Computed values

rutile TiO2, gallium substitutional on titanium complexed with an aluminum substitutional on titanium, charge -1, spin 1/2, about C1 symmetry, nucleus: Ti with 6 O at 1.88 to 2.01 Å, 4.52 Å from the atom with the most spin
functional: HSE06
remark: this charge is never the stable one
⁴⁷Ti isotropic hyperfine coupling constant: -0.29 MHz
A_dip(⁴⁷Ti) (A∥ = A_iso + 2A_dip): -0.16 MHz
quadrupole coupling constant eQV_zz/h for titanium-47: -21.0 MHz
electric field gradient asymmetry parameter: 0.37
Voronoi spin population of the atom: 0.000 electrons